Zn2SnO4 in No. 91, Sn-site Re by r2SCAN -> r_min(Re–O), charge state q = +3 1.82 Å, off-center distance of the Re dopant, charge state +3 0.06 Å, r_min(Re–O), charge state q = +2 1.83 Å, off-center distance of the Re dopant, charge state +2 0.05 Å, r_min(Re–O), charge state q = +1 1.92 Å, off-center distance of the Re dopant, charge state +1 0.00 Å